First-principles data

* amorphous InGaZnO4 (cooled at 270 K/ps), O atom (of those within 4 Å) whose 1s level changes most at an O vacancy (charge +2): r²SCAN ΔSCF (remark: not checked against measurements; a learned potential made the glass; without the cell's charged background, about 0.2 eV higher per unit of positive charge; some sites aren't minima in HSE06; some sites include a lasting rearrangement of the glass) avg. ΔBE(O 1s) (32 sites, vs. mean O BE of the defect-free film) 0.59 eV, O 1s core-level shift (CLS) from the mean O 1s BE of the defect-free film, minimum across 32 sites -0.94 eV, Eb(O 1s, highest of 32 sites) − Eb(O 1s, defect-free film mean) 1.40 eV, mean core-level binding-energy shift ΔEB of O 1s (4 sites bonded to 2 In and 1 Ga, zero at the O average of the defect-free film) -0.02 eV, mean core-level binding-energy shift ΔEB of O 1s (3 sites bonded to 2 In and 2 Zn, zero at the O average of the defect-free film) 0.30 eV, mean core-level binding-energy shift ΔEB of O 1s (6 sites bonded to 1 In and 2 Ga, zero at the O average of the defect-free film) 1.15 eV
* dried amorphous SiO2, with strained, exposed Si and 1.4 free OH per nm², O atom (in C5HF6O2; bonded to C, and to Si of the surface) of reacted hexafluoroacetylacetone (enol) (split into C5HF6O2 (on Si) and H (on O)), coverage 0.69 per nm²: HSE06 ΔSCF on r²SCAN+rVV10 geometries (remark: not checked against measurements; one small patch, and a learned potential made the glass; the surface is metastable, as it has a lower form; other products may be lower) core-level O 1s binding-energy shift (relative to O bonded to C in gaseous Hhfac) 0.48 eV